First-principles data

[r²SCAN] Sc3Sn (I4/mmm): avg. Bader vol. (Sc) = 17.7 Å³, avg. Bader vol. (Sn) = 38.9 Å³
[r²SCAN] Pd8Bi2S (Immm, orthorhombic): electronic density of states N(EF) with SO coupling = 0.49 per eV per atom
[r²SCAN] CoIr (R-3m, rhombohedral): ωp = 6.24 eV, rms electron group velocity at EF = 4.30 ×10⁵ m/s, product of electrical resistivity ρ and carrier mean free path λ = 6.38 ×10⁻¹⁶ Ω m², ωp,min = 3.59 eV, max. plasma freq. = 7.21 eV, resistivity scaling figure of merit ρλ for the best axis = 4.95 ×10⁻¹⁶ Ω m²
[r²SCAN] Zr3Fe2Rh (P4/mmm): nearest-neighbour Zr–Fe distance = 2.74 Å, nearest-neighbour Zr–Rh distance = 2.84 Å
[r²SCAN] Cu2PtAl (F-43m): D(EF) = 0.30 per eV per atom
[r2SCAN+rVV10] C34H28Cl4Cu2N2O8 (P-1, triclinic): average volume per atom = 11 A^3/atom
[r²SCAN] CoZn (P4/nmm, tetragonal): formation energy per atom = 0.0 eV/atom
[r2SCAN+rVV10] Li3LaPo3 (R-3, rhombohedral): Vzz(Li) = -0.024 ×10²¹ V/m², Li quadrupolar asymmetry parameter ηQ = 0.19, magnitude of the Li quadrupole coupling constant = 0.023 MHz, maximum lithium nuclear quadrupole resonance (NQR) frequency = 0.011 MHz, Vzz(La) = -0.42 ×10²¹ V/m², La quadrupolar asymmetry parameter ηQ = 0.00
[r2SCAN+rVV10] Sc5SbTe4 (Immm): D(EF) = 0.66 per eV per atom
[r²SCAN] MgZn (Cmmm): unscreened Drude plasma energy = 7.85 eV, minimum principal-axis bare plasma energy ħω_p,min = 7.26 eV, lowest plasmon energy = 11.89 eV, localised surface plasmon Q factor (−ε1/ε2) for 633 nm light = 1.6, solar absorptance of an opaque sample = 16 %, T_lum (film thickness 10 nm) = 16 %
[r²SCAN] WMnPd6 (P4/mmm, tetragonal): on-site magnetic moment m_W = 0.26 μB, on-site magnetic moment m_Mn = 4.30 μB
[r²SCAN] Hf2AuZn16 (R3m, rhombohedral): imaginary part of the interband dielectric function at 3 eV = 26, imaginary part of the interband dielectric function at 5 eV = 6.9
[r²SCAN] YRu2 (Fd-3m): average volume per atom = 18 A^3/atom
[r2SCAN + spin-orbit coupling] Ba6Y2Ga4O15 (P2/c, monoclinic): magnitude of the valence-band spin splitting = 0.00 meV, linear-in-k valence-band spin-splitting parameter = 0.00 eV Å, conduction-band spin splitting = 0.00 meV, linear spin-splitting coefficient of the conduction band = 0.00 eV Å
[r²SCAN] Y2RhPt3Ge4 (P-4m2): R at λ = 450 nm = 42 %, R at λ = 550 nm = 50 %, R at λ = 633 nm = 56 %, R at λ = 650 nm = 57 %
[HSE] NaEu(SO4)2 (P21/m): computed band-gap energy = 2.6 eV